Q: What does r2SCAN+rVV10//rev-vdW-DF2 give for Ni(CH2CHCH2)(CH2CHCH) adsorbate on Ni2Al3(10-11), Al-terminated (remark: the same calculation in rev-vdW-DF2 missed its lab check)?
A: The E_form (ref. Ni(s), CH4(g), H2(g)) is 4.29 eV.

Task: estimate the PBEsol ΔSCF on r2SCAN+rVV10 geometries result for a C atom (bonded to 2 O and C, and to Si of the surface) of intact adsorbed acetic acid on clean Si(111) 2×2, adatom/rest-atom reconstructed (coverage 0.65 × 10¹⁴ cm⁻²) (remark: the real surface's full reconstruction is left out; at best metastable, as a reacted form is lower; a bond of the surface opens).
Answer: binding energy Eb of the carbon 1s level with respect to the vacuum level of the surface without adsorbates (calibrated to one measured line) 291.97 eV

Q: What does PBEsol ΔSCF on r2SCAN+rVV10 geometries give for an O atom (in C2H3O2; bonded to C, and to Ti of the surface; one of 2 alike) of reacted acetic acid (split into C2H3O2 (on Ti) and H (on O)) on bare r-TiO2(110) (rutile phase) (coverage 0.87 × 10¹⁴ cm⁻²) (remark: not checked against measurements; other products may be lower)?
A: The O 1s core-level shift (CLS) from the line of O bound to C in gas-phase AcOH is -0.40 eV.

Q: What does r2SCAN molecular dynamics give for the recoil ejection of F from the surface of GaN(0001) at an F coverage of 3/4 relative to the outermost Ga atoms (one trajectory with 6.17 eV imparted along the outward normal to F lying 0.50 Å below the uppermost atom and held to the surface by 2 F-Ga bonds, 1.05 nm² surface cell at 0 K)?
A: The attractive force drawing F back to the surface after 6.99 fs is 2.90 eV/Å, the attractive force drawing F back to the surface after 14.96 fs is 2.85 eV/Å, the attractive force drawing F back to the surface after 22.93 fs is 2.22 eV/Å, the attractive force drawing F back to the surface after 34.74 fs is 1.43 eV/Å and the attractive force drawing F back to the surface after 49.34 fs is 0.59 eV/Å.

Q: What does r2SCAN+rVV10 give for phosphorus (P) (Cmce) (black-P-type (axes a < c < b), uniaxial tensile stress along [010]) (remark: not checked against measurements; in r2SCAN+rVV10 an instability sets in before the peak)?
A: The nominal tensile strain at the stress maximum is 12.5 %.

Task: estimate the HSE06 result for a P-on-In antisite paired with a P-on-In antisite (PIn–PIn) in ZB indium phosphide (charge +1, spin 1/2, about C1 symmetry, nucleus: In with 4 P at 2.54 to 2.67 Å, 2.55 Å from the atom with the most spin) (remark: this charge is never the stable one; the isotropic part lacks core polarization).
Answer: principal ¹¹⁵In hyperfine coupling constant of smallest magnitude 160 MHz, principal ¹¹⁵In hyperfine coupling constant of intermediate magnitude 167 MHz and largest-magnitude principal value of the ¹¹⁵In hyperfine tensor 197 MHz

Task: estimate the r2SCAN result for a Ga atom (neighbours O at 1.82, 1.82, 1.88 and 1.88 Å; nearest metal Ga at 3.03 Å; 3.62 Å from the defect) at an O vacancy holding two H (charge +1; as two H on metals; the missing O was bonded to 2 Ga and 1 Zn; nearest metals Ga at 1.8 Å, Ga at 2.2 Å, Zn at 2.3 Å, Ga at 2.9 Å and Ga at 3.2 Å) in amorphous ternary oxide containing gallium and zinc in a mole ratio of 5 to 1 (remark: a learned potential made the glass; the structure isn't a minimum in HSE06; this method's Ga and In couplings were 30 to 70% too small in two measured radicals; the isotropic part lacks core polarization; this form is never the stable one in HSE06).
Answer: ⁶⁹Ga isotropic hyperfine coupling constant -8.4 MHz, principal hyperfine parameter Aii(⁶⁹Ga), smallest by absolute value -7.5 MHz, ⁶⁹Ga hyperfine coupling Ayy (intermediate-magnitude principal value) -8.4 MHz and principal ⁶⁹Ga HFCC (largest in magnitude) -9.3 MHz

Task: estimate the r2SCAN result for BP:Ge (F-43m, [Ge] = 1.3×10²¹ cm⁻³, 3.12% of the P sublattice) (periodically repeated neutral dopants, lattice constants fixed at the undoped r2SCAN values, no SOC) (remark: not checked against measurements).
Answer: shift of the valence band maximum on doping, referenced to the host atomic cores 0.195 eV, spectral weight PKm(k) of the valence band edge state 92 %, germanium character of the valence band edge 5.6 %, shift of the conduction band minimum on doping, referenced to the host atomic cores 0.078 eV, unfolded spectral weight of the conduction band minimum 98 % and Ge contribution to the conduction band minimum 1.0 %

Task: estimate the HSE06 on r2SCAN geometries result for an O atom (bonded to 3 In; 2.84 Å from the defect) at an O vacancy holding one H (charge -1; as H on metal; the missing O was bonded to 3 In and 1 Ga; nearest metals In at 2.1 Å, In at 2.2 Å, Ga at 2.5 Å, In at 2.7 Å and In at 3.6 Å) in amorphous ternary oxide containing indium and gallium in a mole ratio of 3 to 1 (remark: such values missed their lab check; a learned potential made the glass; it may ionize in a larger cell; metals trap two of the electrons, and in HSE06 such forms are almost never as stable as charge +1).
Answer: ¹⁷O NMR quadrupolar coupling parameter C_Q 5.48 MHz

Q: What does r2SCAN on r2SCAN+rVV10 geometries give for an unsupported 6-cation-layer (100) slab cleaved from ferroelectric o-ZrO2 (Pca21) (c-polar, 1×2, unterminated surfaces, Ce for Zr at 1 per 51 Å² cell, dopants sited in the second cation layer) (remark: the same calculation in r2SCAN+rVV10 missed its lab check; the doped film is only metastable with the dopants in the middle)?
A: The E_seg(Ce) vs. slab center, negative means segregation is favored is -0.060 eV per Ce.

Task: estimate the transition-state theory with Eckart tunneling on ωB97M-V//ωB97X-D3(BJ) result for the gas-phase addition MoO2Cl2 + HBr → MoO(OH)BrCl2 (remark: not checked against measurements; may be far slower at low pressure).
Answer: decadic logarithm of the fraction of reactive collisions in the infinite-pressure limit at 100 °C -12.7, decadic logarithm of the fraction of reactive collisions in the infinite-pressure limit at 200 °C -10.9, decadic logarithm of the fraction of reactive collisions in the infinite-pressure limit at 300 °C -9.8 and decadic logarithm of the fraction of reactive collisions in the infinite-pressure limit at 400 °C -8.9

Q: What does B3LYP-D4/C-PCM give for the aqueous cleavage of the Si-O bond of Si(CH2CH2CF3)(OH)2-OSiH3 (a cluster model of a low-k film or a silane's monolayer) by HF (3 additional explicit water molecules, 1 M etchant, associative mechanism) (remark: this method missed its lab check)?
A: The free energy rise between the two structures that determine the ωB97M-V barrier (25 °C) is 69.3 kJ mol⁻¹.